Calculated properties

1. wurtzite AlN, selenium atom occupying a nitrogen lattice site (SeN), net charge -1 e: DFT (r2SCAN) off-center displacement of Se 0.12 Å